formula, space group, case, functional, remark, result
La2PtPd, R-3m, "(11-20) surface, 4.2 Å film", rMS-RPBEl, -, density of states within about 0.2 eV of the Fermi energy 0.906 states/eV per atom
GeSi3C, R-3m, -, HSE06, -, density of states within about 0.2 eV of the Fermi energy 0.026 states/eV per atom
(001)-oriented orthorhombic SrPtH4 surface, Immm, film thickness 7.0 Å, vdW-DF3-opt1, -, E_vac − E_VBM 6.2 eV
hexagonal Tl3CO3F, P63/m, "B_C, 1/4 substitution", r2SCAN, "doubtful: the moment doesn't fit the electron count, so bands are partly filled on this k-mesh", calculated maximum bandgap in the neighbourhood of the Fermi energy 1.842 eV; calculated occupied-unoccupied gap 0.000 eV